At the LDA level, V$_{2}$O [P$\bar{3}$m1] (in the unit cell of Ti$_{2}$O) shows a lowest optical phonon frequency at Γ (imaginary shown as negative) of -47.99 cm^-1.
At the GGA-PBEsol level, Fe$_{2}$Pt [Fd$\bar{3}$m] shows a lowest optical phonon frequency at Γ (imaginary shown as negative) of 121.1 cm^-1.
According to r²SCAN, PbCd$_{2}$Se$_{3}$ [Imm2] (in the unit cell of PbCd$_{2}$S$_{3}$) has a lowest optical phonon frequency at Γ (imaginary shown as negative) of -35.63 cm^-1, an average high-frequency dielectric constant of 6.900 and an isotropically averaged refractive index n(λ → ∞) of 2.627.
According to HSE06, AgCuCl$_{6}$ [R$\bar{3}$] (remark: doubtful: a missing or small moment may come from starting with too little spin, or none) has a lowest optical phonon frequency at Γ (imaginary shown as negative) of -242.3 cm^-1.
According to r²SCAN, Ba$_{2}$AuCu [R3m] (under uniaxial strain of +2.4% in the [1$\bar{1}$00] direction) has a lowest optical phonon frequency at Γ (imaginary shown as negative) of 43.75 cm^-1.
According to GGA-PBEsol, Ga2SbS4 [I4/m] has a lowest optical phonon frequency at Γ (imaginary shown as negative) of -31.55 cm^-1.
According to r²SCAN, WPt$_{5}$ [P$\bar{6}$2m] has a lowest optical phonon frequency at Γ (imaginary shown as negative) of 73.50 cm^-1.
According to r²SCAN, ScHfTaO$_{6}$ [P4$_{2}$nm] (under uniaxial strain of +1.5% in the [100] direction) has a lowest optical phonon frequency at Γ (imaginary shown as negative) of 63.24 cm^-1, an average high-frequency dielectric constant of 4.664 and an isotropically averaged refractive index n(λ → ∞) of 2.160.
According to GGA-PBEsol, TiHg$_{2}$Cu$_{3}$ [P$\bar{3}$m1] has a lowest optical phonon frequency at Γ (imaginary shown as negative) of 56.31 cm^-1.
At the r²SCAN level, ZrSiC$_{2}$ [P3m1] (external pressure of 10 GPa) shows a lowest optical phonon frequency at Γ (imaginary shown as negative) of 173.7 cm^-1, an average lattice thermal conductivity at 300 K of 43.15 W m-1 K-1, a κ$_{ph}$(300 K) perpendicular to the c axis of 52.51 W m-1 K-1, a c-axis phonon thermal conductivity κ$_{ph}$ at T = 300 K of 24.41 W m-1 K-1 and a Tr(κ$_{L}$)/3 at 300 K with zero isotopic mass variance of 45.72 W m-1 K-1.
According to SevenNet-0 (machine-learned potential), NdCoSi$_{3}$ [I4mm] has a lowest optical phonon frequency at Γ (imaginary shown as negative) of 96.49 cm^-1.
At the GGA-PBEsol level, TaVN2 [P31m] shows a lowest optical phonon frequency at Γ (imaginary shown as negative) of 147.0 cm^-1.